Calculated properties

crystal; system; method; remark; O K-edge peak absorption cross section (single peak) [Mb]
amorphous InGaZnO4 of low density (4.75 g/cm³); O atom (neighbours Ga at 1.83 Å (which has 4 O), Ga at 1.84 Å (4 O), Zn at 2.03 Å (4 O)), defect-free, quenched sample 2, 1 eV broadening, energy scale calibrated to ZnO's measured peak; LAK with a full core hole on r2SCAN geometries; "not checked against measurements; a learned potential made the glass"; 1.28